DFT results

compound & space group & system & theory & remark & theoretical compressive strength at the first true-stress peak [GPa] & compressive strain (L0 − L)/L0 at the stress peak [%] \\
\hline
zirconium nitride & Fm-3m, no. 225 & compressed along the [111] axis, cell otherwise free to relax & RPBE & not checked against measurements & 52.1 & 20 \\